DFT results

PBE gives Mo₂F₅ (space group C2/c) (remark: not the ground state; doubtful) a mean first-shell distance at the Mo site of 2.070 Å.